Within r2SCAN molecular dynamics, the recoil ejection of HfF from the surface of m-HfO2(-111) bearing 2.3 nm⁻² terminal and 2.3 nm⁻² bridging OH, then with F substituted for OH at 4.6 nm⁻² (outward-normal kick to the whole HfF group incl. shared ligands, 5 Hf-O, 1 Hf-F and 1 F-Hf bonds to the surface, Hf 1.19 Å below the highest atom, 1.31 nm² cell, 0 K, one trajectory, 19.54 eV recoil) (remark: may be off, as the trajectory didn't conserve energy well) is found to have an angle of its flight from the normal (as the HfF2O comes clear) of 53 degrees, a kinetic energy of its lateral motion (as the HfF2O comes clear) of 1.35 eV, a kinetic energy of its rotation and vibration (as the HfF2O comes clear) of 1.88 eV, a kinetic energy of the slab (as the HfF2O comes clear) of 2.38 eV and a largest displacement in the slab (as the HfF2O comes clear) of 0.57 Å.